{"compound": "amorphous SiO₂ surface bearing 4.1 OH groups per nm²", "system": "reaction O-H* + SiH3Cl → O-SiH3* + HCl, 1.45 nm² supercell, gas pressure 10 Pa", "method": "transition-state theory on rev-vdW-DF2//r2SCAN+rVV10", "remark": "not checked against measurements; one patch of a glass that a learned potential made; the reference surface relaxed to a lower form; the slab has a lower form", "Arrhenius activation energy of desorption of the gaseous product (250 °C) [eV]": 0.31, "log10 of the rate constant of desorption of the gaseous product in s⁻¹ (250 °C)": 12.2}
{"compound": "Mo(110)-(2×1) with 0.5 ML of O in threefold hollow sites", "system": "Cl atom (in Cl3Hf; bonded to Hf) of reacted HfCl4 (split into Cl3Hf (on Mo and O) and Cl (on Mo)), surface coverage 0.89 nm⁻²", "method": "RPBE ΔSCF on r2SCAN+rVV10 geometries", "remark": "its lab check passed, but had no case like this; other products may be lower", "core-level Cl 2p3/2 binding energy (from the Fermi level, calibrated to one measured line) [eV]": 199.17}
{"compound": "pristine rutile TiO₂(110)", "system": "Cl atom (in ClMoO2; bonded to Mo, and to Ti of the surface) of the adsorbed product of the step MoO2Cl2 → MoO2Cl* + Cl*, surface coverage 0.87 nm⁻²", "method": "HSE06 ΔSCF on r2SCAN+rVV10 geometries", "remark": "not checked against measurements; the product may have lower forms", "core-level Cl 2p3/2 binding-energy shift (relative to Cl bonded to Mo in gaseous MoO2Cl2) [eV]": -2.03}
{"compound": "t-phase ZrO₂ (space group P42/nmc) with 3.12 cation% Sr and 6.25 cation% Ta", "system": "0 GPa, Zr₂₉Ta₂SrO₆₄ quasirandom supercell, single configuration", "method": "r2SCAN+rVV10", "mean Born effective charge of Ta [e]": 6.20, "mean Born effective charge of Zr [e]": 5.46, "mean Born effective charge of Sr [e]": 2.57, "mean Born effective charge of O [e]": -2.71}